Calculated properties

| formula | symmetry | case | method | density of states within about 0.4 eV of the Fermi level [states/eV per atom] |
|---|---|---|---|---|
| Ta4VW | #47 | m/n superlattice, m = 1, n = 1 | LDA (VWN) | 1.250 |